Calculated properties

unmodified copper (111), ordered monolayer of the sulfonic acid C12H26O3S (R-SO3H → RSO3* + ½ H2, R = dodecyl), 3.64 molecules per nm², 1 per cell
functional: rev-vdW-DF2
number of gauche bonds in the tails: 0 per cell
mean number of bonds to the surface: 3 per molecule
mean bond length from the molecule's O to the surface's Cu: 2.16 Å